Computed values

With harmonic transition-state theory on r²SCAN+rVV10//rev-vdW-DF2, we obtain for the H-transfer step from adsorbed CH3C(C)CHC(CH2)CH3 to the Ru(0001) surface, CH3C(C)CHC(CH2)CH3* → CH3C(C)CHC(CH)CH3* + H* (remark: the same calculation in rev-vdW-DF2 missed its lab check on barriers) a log10 of the forward rate constant in s⁻¹ at 200 °C of 11.5, a log10 of the forward rate constant in s⁻¹ at 300 °C of 11.8, a log10 of the forward rate constant in s⁻¹ at 400 °C of 12.0 and a log10 of the reverse rate constant in s⁻¹ at 300 °C, per site at unit coverages of 5.4.
With r²SCAN+rVV10, we obtain for a Hf atom (in Cl3Hf; bonded to 3 Cl, and to Si of the surface) of the adsorbed product of the step Si-H* + HfCl4 → Si-HfCl3* + HCl on Si(111) with a full monolayer of H, one bound to each top Si atom (coverage 0.87 per nm²) (remark: the product may have lower forms) a d(Hf–Cl) of 2.30 Å, a Hf(adsorbate)-Si(surface) bond distance of 2.69 Å and a vertical distance above the highest heavy atom of the adsorbate-free surface of 2.8 Å.
With ωB97M-V//r²SCAN+rVV10 with a CCSD(T) cluster correction, we obtain for the etch step (*O)2SiF(OH) + HF(g) + H2O(g) → (*O)SiF2(OH) + *OH + H2O(g) (HF breaking the Si-O back bond, with H2O as the proton's relay) on OH-covered SiO2 (0001) surface (α-quartz model) with 9.7 silanediol-type hydroxyls per nm², counted as OH (1.44 nm² cell) (remark: not checked against measurements; a better way to the gas may need less) a ΔE_des of the gaseous product of 0.53 eV.
Calculations on a Mn-for-Al substitution in sapphire (aluminium oxide) (charge -1, 5 unpaired electrons, no free-carrier scattering, averaged over directions) with HSE06 (partly with r²SCAN force constants) + T-matrix and Boltzmann transport (remark: the same calculation in r2SCAN missed its lab check on dopants that give free carriers; the defect's scattering is probably a little low; leaves out scattering by the defect's spin or reorientation) yield a 300 K lattice thermal conductivity at a defect density of 1E17 cm-3 of 37.3 W m⁻¹ K⁻¹, a lattice thermal conductivity at room temperature for a defect concentration of 1 × 10¹⁸ cm⁻³ of 37.2 W m⁻¹ K⁻¹, a 300 K lattice thermal conductivity at a defect density of 1E19 cm-3 of 36.3 W m⁻¹ K⁻¹, a κ_latt(300 K) at a defect concentration of 1×10²⁰ cm⁻³ of 30.8 W m⁻¹ K⁻¹ and a 300 K lattice thermal conductivity at a defect density of 1E21 cm-3 of 18.6 W m⁻¹ K⁻¹.
Calculations on Cl⁺ fragment ion production via e⁻ + ReOCl → ReO + Cl⁺ + 2e⁻ in the gas phase with ωB97M-V//ωB97X-D3(BJ) (remark: not checked against measurements; a ground state's spin is unsure; lacks the spin-orbit correction) yield a thermochemical reaction threshold ΔE(0 K) of 17.58 eV.
With r²SCAN-D4//ωB97X-D3(BJ), we obtain for the gas-phase dissociative ionization e⁻ + IrCp(PMe3) → Ir(PMe3) + Cp⁺ + 2 e⁻ (remark: not checked against measurements) a thermochemical reaction threshold ΔE(0 K) of 11.35 eV.
Calculations on intermetallic Ni2Ga (space group #194) (r2SCAN structure) with r²SCAN+SOC + Boltzmann transport with a constant relaxation time (remark: the same calculation in r2SCAN missed its lab check on Hall coefficients for a constant mean free path; the lattice has imaginary phonons at 295 K in one or more functionals; a component's sign depends on the scattering that is assumed; so anisotropic that a polycrystal's value can lie far from the mean) yield a low-field ordinary Hall constant at 295 K for a field applied along the a direction (positive if hole-like) of -0.442 ×10⁻¹⁰ m³/C, a 295 K low-field ordinary Hall coefficient (B along c, electrons negative, holes positive) of 1.80 ×10⁻¹⁰ m³/C and a direction-averaged initial slope dρ_H/dB of the ordinary Hall resistivity at 295 K (negative if electron-like) of 0.306 ×10⁻¹⁰ m³/C.
Calculations on dissociative electron ionisation of an isolated Mo(CO)5(PF3) molecule into Mo(CO)4(PF3)⁺, neutral CO and 2 outgoing electrons with ωB97M-V//ωB97X-D3(BJ) (remark: not checked against measurements; far from the other functionals) yield a thermochemical reaction threshold ΔE(0 K) of 9.56 eV.
With PBE0-D3(BJ)//ωB97X-D3(BJ), we obtain for the gas-phase dissociative ionization e⁻ + TiCl4(NCMe) → TiCl4 + MeCN⁺ + 2 e⁻ (NCMe: acetonitrile) (remark: not checked against measurements) a thermochemical reaction threshold ΔE(0 K) of 12.18 eV.
Calculations on Hf(OEt)4 adsorbed on β-Si3N4(0001) with 6.0 F and 6.0 NH per nm² (coverage 0.67 per nm², intact) with RPBE-D3//r²SCAN+rVV10 (remark: not checked against measurements; counts from the monomer, though the vapour can be largely dimers) yield an Ead (negative values indicate attraction to the surface) of -0.85 eV.
With r²SCAN+rVV10, we obtain for the reaction SiH2(g) → SiH2* (addition to dangling bonds; one Si atom bonds to the bare site) at a bare Si atom at a step's edge on otherwise H-covered 4H-SiC(000-1) with bilayer steps (a neighbouring Si bears H, 2.62 nm² cell) a new Si-Si bond length in the product of 2.37 Å.
With r2SCAN, we obtain for the 11 O atoms (those within 4 Å of the defect) at an O vacancy (charge +2; the missing O was bonded to 2 In, 1 Ga and 1 Zn; nearest metals In at 2.1 Å, Zn at 2.4 Å, Ga at 2.4 Å, In at 2.7 Å and In at 3.5 Å) in amorphous In-Ga-Zn oxide (In:Ga:Zn = 2:1:1) (remark: not checked against measurements; a learned potential made the glass; the structure isn't a minimum in HSE06; without the cell's charged background, about 0.2 eV higher per unit of positive charge) an average initial-state O 1s core-level binding energy shift relative to the same atoms in the defect-free structure of 0.26 eV.
With r²SCAN ΔSCF, we obtain for an O atom (of a hydroxyl; neighbours Ga at 1.90 Å (which has 4 O), In at 2.25 Å (6 O); H at 0.988 Å; 0.99 Å from the defect) at interstitial H (charge -1; as a hydroxyl; nearest metals Ga at 2.4 Å, In at 2.6 Å, Ga at 2.7 Å, Zn at 2.8 Å and In at 3.3 Å) in amorphous InGaZnO4 (remark: a learned potential made the glass; it may ionize in a larger cell; metals trap two of the electrons, and in HSE06 such forms are almost never as stable as charge +1; without the cell's charged background, about 0.2 eV higher per unit of positive charge) a ΔBE(O 1s) relative to the O mean in the defect-free film of 1.40 eV.
Calculations on layer of Cl adatoms on the (100) surface of CoSi with mixed Co-Si termination (1.17 nm² cell) with optB88-vdW//rev-vdW-DF2 (remark: not checked against measurements) yield an E_form per adsorbate (mean, 0.9 nm⁻², Cl2(g) reference) of -2.04 eV, an E_form per adsorbate (mean, 3.4 nm⁻², Cl2(g) reference) of -2.05 eV, an E_form per adsorbate (mean, 5.1 nm⁻², Cl2(g) reference) of -2.03 eV, an E_form per adsorbate (mean, 6.0 nm⁻², Cl2(g) reference) of -1.92 eV and an E_form per adsorbate (mean, 6.8 nm⁻², Cl2(g) reference) of -1.85 eV.
With HSE06 (relaxed in HSE06), we obtain for N-doped amorphous In-Ga-O (one N_O, In:Ga = 1:2) (at an O site originally bonded to Ga at 1.84 Å, Ga at 1.88 Å, In at 2.17 Å, Fermi level at the conduction band minimum, against ½N2 and ½O2) (remark: a learned potential made the glass; not checked against measurements, and a related check on crystals missed; one site in one model) a formation energy in charge state 0 of 4.73 eV and a formation energy in charge state -1 of 3.79 eV.
With r²SCAN+rVV10//rev-vdW-DF2, we obtain for SiC(a) → C(a) + Si(a) over the Al/Co-terminated CoAl(110) facet (remark: not checked against measurements; the slab's lower magnetic state isn't used) a ΔE of reaction with adsorbates at infinite separation of -0.71 eV.
Calculations on HfO2 (Pca2₁) doped with Ti at 12.5% of the cation sublattice ((111) film at +2% biaxial strain, one quasi-random Hf28Ti4O64 cell, single domain, axis 1 the long one and 3 along the polarization as counted from fluorite) with PBEsol (remark: not checked against measurements) yield a stiffness coefficient C44 of 77 GPa, a stiffness coefficient C55 of 27 GPa and a stiffness coefficient C66 of 97 GPa.
Calculations on the reactant complex of the gas-phase ligand exchange WH2Cp2 + AlH3 → WH3Cp + AlH2Cp (singlet) with ωB97X-D3(BJ) yield a ΔS(298 K, 1 bar) relative to separated reactants of -157.0 J/(mol K), a length of the additional W-Al bond between the two reactants of 2.86 Å, a Mayer bond order of the additional W–Al bond between the two reactants of 0.39, a length of the additional H-Al bond between the two reactants of 2.02 Å, a Mayer bond order of the additional H–Al bond between the two reactants of 0.17 and a net charge of the first reactant fragment from Hirshfeld population analysis of 0.43 e.
Calculations on Ir(acac)3 adsorbed on Si-terminated IrSi(011) (axes b < a < c) (acac: acetylacetonate) with detailed balance with unit sticking on rev-vdW-DF2 (remark: this method missed its lab check on binding energies) yield a log10 of the desorption rate constant in s⁻¹ at 200 °C of 0.7, a log10 of the desorption rate constant in s⁻¹ at 300 °C of 4.3 and a log10 of the desorption rate constant in s⁻¹ at 400 °C of 6.8.
Calculations on the reaction C2H5O* + H2O → EtOH + OH* at a full inhibitor layer of ethanol (bound by EtOH → C2H5O* + ½ H2; 5.9 per nm²) on bare (110) face of molybdenum (1.54 nm² cell, gas at 10 Pa) with transition-state theory on optB88-vdW//r²SCAN+rVV10 (remark: r2SCAN+rVV10 missed its lab check on layers' densities and losses; a barrierless path may exist; includes a rearrangement of the surface; the reference surface relaxed to a lower form) yield a log10(k/s⁻¹) from the adsorbed state at 250 °C of 13.0.
With harmonic transition-state theory on RPBE//rev-vdW-DF2, we obtain for the surface reaction Ir(CH2CHCH2)(CO)3* + O* ⟶ Ir(CO)3* + CH2CH(CH2)O* on the Ir(111) slab (remark: the saddle is only one stage's, and another may be higher; the barrier may be far too high, as the path may not begin at the reactant's lowest pose; DFT didn't follow the whole path) a log10 of the reverse rate constant in s⁻¹ at 300 °C, per site at unit coverages of -14.2.
Calculations on CH3NNH on Pt(111) with rev-vdW-DF2 yield a shortest N–Pt bond length between adsorbate and surface of 1.99 Å, a C-H bond length of the adsorbed species of 1.10 Å, a C-N bond length of the adsorbed species of 1.46 Å, a nitrogen–nitrogen bond length in the adsorbate of 1.28 Å and a N-H bond length of the adsorbed species of 1.03 Å.
With PBEsol ΔSCF on r²SCAN geometries, we obtain for Sn on Ge's site in zinc-blende SiGe (space group F-43m) (an ordered alloy, charge 0, atom: Ge with 4 Si at 2.39 to 2.40 Å, 4.0 Å from the defect) (remark: such values missed their lab check; metastable, as the same atoms form a lower defect; one k-point can split like atoms by about 0.3 eV) a Ge 2p XPS chemical shift relative to the defect-free host of 0.00 eV.
Calculations on the wet-etch step in which aqueous NH2O⁻ breaks the Si-O bond of the SiO2 cluster model SiF3-OSiH3 (3 further explicit waters, etchant at 1 mol/L, associative path) with DLPNO-CCSD(T)/CBS//B3LYP-D4 plus ωB97M-V/SMD solvation (remark: this method missed its lab check; no saddle was found, so a constrained structure stands in for it; in ωB97M-V/SMD it lies below a neighboring minimum, so is no barrier from that side) yield a relative Gibbs energy of TS1 (Si-N bond forming and H transfer, 25 °C, separated reactants taken as zero) of 36.2 kJ mol⁻¹.